Simulation summary

crystal & theory & result \\
\hline
Ga_Si in the film at the a-Ti0.33Si0.67/Si interface (sample 4, site 1, neighbors: 4 Si) & r2SCAN (our DFT code, on VASP's structure) & ΔE_seg (bulk reference) -0.88 eV; change in electron barrier height (ΔΦ_B,n) 0.260 eV \\
Se for Si in plane 3 (site 1, with 3 Ge and 1 Si as neighbours) at a contact of amorphous Ti0.33(Si,Ge)0.67 on Si0.5Ge0.5, sample 4 & r2SCAN (VASP, relaxed, k points: 4) & ΔE_seg (bulk reference) -1.18 eV; change in electron barrier height (ΔΦ_B,n) -0.552 eV; volume increase due to the dopant 5.46 Å^3 \\
substitutional Sn on Si site 1 (3 Ti and 2 Si neighbors) in the film of the amorphous Ti0.50Si0.50/Si contact (sample 7) & HSE06 + spin-orbit coupling & ΔE_seg (bulk reference) -0.72 eV; change in electron barrier height (ΔΦ_B,n) -0.046 eV \\
substitutional P on Si site 1 (3 Ti and 2 Si neighbors) in the film of the amorphous Ti0.50Si0.50/Si contact (sample 7) & HSE06 + spin-orbit coupling & ΔE_seg (bulk reference) -1.01 eV; change in electron barrier height (ΔΦ_B,n) -0.05 eV \\
Al for Si in plane 1 (site 3, with 4 Ti and 2 Si as neighbours) at a contact of amorphous Ti0.50Si0.50 on Si, sample 6 & HSE06 + spin-orbit coupling & ΔE_seg (bulk reference) -1.14 eV; change in electron barrier height (ΔΦ_B,n) 0.097 eV \\
B for Si in the film (site 7, with 4 Ti, 2 Ge and 2 Si as neighbours) at a contact of amorphous Ti0.33(Si,Ge)0.67 on Si0.5Ge0.5, sample 4 & r2SCAN (VASP, relaxed) & ΔE_seg (bulk reference) -0.43 eV; change in electron barrier height (ΔΦ_B,n) 0.01 eV; volume increase due to the dopant -5.33 Å^3 \\
Sb for Ge in plane 2 (site 4, with 3 Ge and 1 Si as neighbours) at a contact of amorphous Ti0.33(Si,Ge)0.67 on Si0.5Ge0.5, sample 1 & HSE06 + spin-orbit coupling & ΔE_seg (bulk reference) -0.77 eV; change in electron barrier height (ΔΦ_B,n) -0.611 eV \\
Al-for-Si substitution in layer 3 of wide a-Ti0.50(Si,Ge)0.50/Si0.5Ge0.5 interface sample 3 (site 1, NN: 1 Ge + 3 Si) & r2SCAN (VASP, unrelaxed, k points: 3) & ΔE_seg (bulk reference) -0.12 eV; change in electron barrier height (ΔΦ_B,n) 0.177 eV \\
substitutional Ga on Si site 2 (2 Ge and 2 Si neighbors) in layer 2 of the a-Ni0.50(Si,Ge)0.50/Si0.5Ge0.5 interface (sample 1) & r2SCAN (our DFT code, on VASP's structure) & ΔE_seg (bulk reference) -0.31 eV; change in electron barrier height (ΔΦ_B,n) 0.282 eV \\
In for Si in the film (site 22, with 8 Ti and 2 Si as neighbours) at a contact of amorphous Ti0.50Si0.50 on Si, wide sample 4 & HSE06 (VASP, unrelaxed) & ΔE_seg (bulk reference) -0.69 eV; change in electron barrier height (ΔΦ_B,n) -0.002 eV \\
As-for-Si substitution at plane 1, site 1 (4-fold coordinated by Si) in a-Ni0.50Si0.50-on-Si contact sample 3 & HSE06 + spin-orbit coupling & ΔE_seg (bulk reference) -1.11 eV; change in electron barrier height (ΔΦ_B,n) -0.426 eV \\
Ga substituting for Ge in the film of an amorphous Ti0.50(Si,Ge)0.50 contact on Si0.5Ge0.5 (site 1, 5 Ti and 1 Ge neighbors, sample 13) & r2SCAN (VASP, unrelaxed, k points: 4) & ΔE_seg (bulk reference) -0.58 eV; change in electron barrier height (ΔΦ_B,n) 0.014 eV \\